Compound; Symmetry; System; Method; Remark; Result
diamond-cubic germanium; -; substitutional vanadium atom, at the measured lattice, charge -1, spin 1, about Td symmetry, nucleus: Ge with 4 Ge at 2.45 Å, 8.0 Å from the atom with the most spin, mean of 12 alike; HSE06; -; "Voronoi spin population of the atom -0.003 electrons; atomic p spin population ρ_p (PAW sphere) -0.002 electrons"
4H-SiC; P63mc; interstitial Rh, 4H polytype, charge 0, spin 1/2, about C1 symmetry, nucleus: Si with 4 C at 1.85 to 2.01 Å and 1 Rh at 2.30 Å, 1.93 Å from the atom with the most spin; PBEsol on HSE06 geometries; -; Voronoi spin population of the atom 0.004 electrons
m-hafnium oxide; -; Y-on-Hf substitution next to a C-on-O substitution (Y_Hf–C_O), charge +2, spin 1/2, on the O site with 3 Hf at a mean 2.08 Å, about C1 symmetry, nucleus: Hf with 7 O at 2.09 to 2.20 Å, 2.92 Å from the atom with the most spin; DD-PBE0 on HSE06 geometries; -; Voronoi spin population of the atom 0.010 electrons
hafnium silicate (HfSiO4); I41/amd; H interstitial defect next to a Ti-on-Hf substitution (H_i–Ti_Hf), charge 0, spin 1/2, about C1 symmetry, nucleus: Si with 4 O at 1.60 to 1.69 Å, 3.86 Å from the atom with the most spin; r2SCAN on HSE06 geometries; -; Voronoi spin population of the atom 0.001 electrons
zinc-blende gallium phosphide; -; missing P atom next to a Te-on-P substitution (v_P–Te_P), charge +1, spin 1/2, about C1 symmetry, nucleus: P with 4 Ga at 2.35 to 2.36 Å, 5.91 Å from the atom with the most spin; PBEsol on HSE06 geometries; this charge is never the stable one; Voronoi spin population of the atom 0.032 electrons
cubic yttrium oxide; -; Ge-on-Y substitution next to a Ge-on-Y substitution (Ge_Y–Ge_Y), charge +1, spin 1/2, on the Y site with 6 O at a mean 2.28 Å and the Y site with 6 O at a mean 2.28 Å, about C1 symmetry, nucleus: Ge with 3 O at 1.82 to 1.89 Å, part of the defect and with the most spin; HSE06; this charge is never the stable one; "Voronoi spin population of the atom 0.498 electrons; net s-electron spin within the atom's projector augmented-wave sphere 0.224 electrons; atomic p spin population ρ_p (PAW sphere) 0.141 electrons; atomic d spin population ρ_d (PAW sphere) 0.005 electrons"
diamond cubic silicon; -; substitutional Te atom next to a substitutional B atom (Te_Si–B_Si), charge 0, spin 1/2, about Cs symmetry, nucleus: Si with 4 Si at 2.35 to 2.36 Å, 5.78 Å from the atom with the most spin, mean of 4 alike; r2SCAN on HSE06 geometries; "the cell is far too small for this state; sensitive to the k-mesh"; Voronoi spin population of the atom 0.006 electrons
cassiterite (tin dioxide); -; In-on-Sn substitution next to an In-on-Sn substitution (In_Sn–In_Sn), charge -1, spin 1/2, about Cs symmetry, nucleus: Sn with 6 O at 2.04 to 2.07 Å, 4.89 Å from the atom with the most spin, mean of 2 alike; PBEsol on HSE06 geometries; -; Voronoi spin population of the atom -0.001 electrons